First-principles data

1. B2 AlCo (Pm-3m, #221), (111) plane strained biaxially by +2%: HSE03 (remark: without LO-TO splitting) maximum zone-center phonon frequency (no LO-TO splitting) 348 cm⁻¹
2. AlGa4P3As2 (Imm2, #44): DFT (PBEsol) (remark: without LO-TO splitting) maximum zone-center phonon frequency (no LO-TO splitting) 430 cm⁻¹
3. Al3GaP3Sb (Amm2, #38): DFT (PBEsol) (remark: without LO-TO splitting) maximum zone-center phonon frequency (no LO-TO splitting) 412 cm⁻¹
4. RuBe2H6 (Fm-3m, #225): BLYP (remark: without LO-TO splitting) maximum zone-center phonon frequency (no LO-TO splitting) 2204 cm⁻¹
5. AlHg2AgTe4 (I-42m, #121), pressure: 6 GPa: DFT (PBEsol) (remark: without LO-TO splitting) maximum zone-center phonon frequency (no LO-TO splitting) 340 cm⁻¹
6. PtNO2F6 (Cmmm, #65): r2SCAN+D3(BJ) (remark: without LO-TO splitting) maximum zone-center phonon frequency (no LO-TO splitting) 2446 cm⁻¹
7. Si13C (I-4m2, #119): PET-OMat-S (machine-learned potential) (remark: without LO-TO splitting) maximum zone-center phonon frequency (no LO-TO splitting) 569 cm⁻¹
8. CdRbK3As2 (R3m, #160): DFT (PBEsol) (remark: without LO-TO splitting) maximum zone-center phonon frequency (no LO-TO splitting) 255 cm⁻¹
9. Li2CdGeSe2Te2 (Fmm2): DFT (r2SCAN) (remark: without LO-TO splitting) maximum zone-center phonon frequency (no LO-TO splitting) 362 cm⁻¹
10. Mo2Hf2C3N (Pmmm, #47): PET-OMAD-S (machine-learned potential) (remark: without LO-TO splitting) maximum zone-center phonon frequency (no LO-TO splitting) 716 cm⁻¹
11. LiGeAs (R-3m, #166): r2SCAN+rVV10 (remark: without LO-TO splitting) maximum zone-center phonon frequency (no LO-TO splitting) 359 cm⁻¹
12. Zn5MgS3Se3 (P3m1, #156): DFT (r2SCAN) (remark: without LO-TO splitting) maximum zone-center phonon frequency (no LO-TO splitting) 385 cm⁻¹
13. RuCd2 (P4/mmm), on the lattice of RuIn2: MACE-MPA-0 (machine-learned potential) (remark: without LO-TO splitting) maximum zone-center phonon frequency (no LO-TO splitting) 209 cm⁻¹
14. SrAlB2O6 (R-3): MACE-MPA-0 (machine-learned potential) (remark: without LO-TO splitting) maximum zone-center phonon frequency (no LO-TO splitting) 1099 cm⁻¹
15. YPd2Ge2 (I4/mmm), -0.5% uniaxial strain along [100]: hybrid DFT (HSE06) (remark: without LO-TO splitting) maximum zone-center phonon frequency (no LO-TO splitting) 263 cm⁻¹
16. Ag8TiSc (P4/m, #83): MACE-MPA-0 (machine-learned potential) (remark: without LO-TO splitting) maximum zone-center phonon frequency (no LO-TO splitting) 181 cm⁻¹